Calculated properties

At the r2SCAN+rVV10 level, SiH4/m-HfO2(001) (clean surface) (molecular adsorption, coverage 0.95 nm⁻²) (remark: the surface is metastable, as it has a lower form; at best metastable, as a reacted form is lower in r2SCAN+rVV10; a bond of the surface opens) shows a shortest interfacial Si-Hf bond, adsorbate Si to substrate Hf of 2.93 Å, a shortest interfacial H-Hf bond, adsorbate H to substrate Hf of 2.05 Å, a shortest interfacial Si-O bond, adsorbate Si to substrate O of 1.68 Å and a maximum adsorption-induced Si–H bond length change of 0.180 Å.
At the rev-vdW-DF2 level, SiH3CH3 adsorbed on Si-terminated HfSi(210) (axes b < c < a) shows a nearest-neighbour Si_ads–Hf_surf distance of 2.85 Å, a nearest-neighbour H_ads–Hf_surf distance of 1.98 Å, a carbon–hydrogen bond length in the adsorbate of 1.10 Å, a carbon–silicon bond length in the adsorbate of 1.89 Å and a longest Si-H bond length in the adsorbate of 1.66 Å.